Calculated properties

Formula & Space group & System & Method & Total energy per atom referenced to zero strain [meV atom⁻¹] & Average of the two in-plane principal stresses (tension taken as positive) [GPa] \\
\hline
Pb2SSe & C2/m, #12 & +1% equibiaxial strain in (001) & DFT-PBEsol & 1.686 & 1.025 \\
MnCoPtNi5 & Pmmm, #47 & -1.5% equibiaxial strain in (001) & PET-OMat-S (machine-learned potential) & 5.883 & -5.429 \\
Ca5Ga2As6 & Pbam, #55 & -1.2% equibiaxial strain in (100) & DFT-r2SCAN & 3.079 & -1.665 \\
A15 V3Si & - & -0.5% equibiaxial strain in (111) & PET-MAD-S 1.6 (machine-learned potential) & 0.666 & -1.621 \\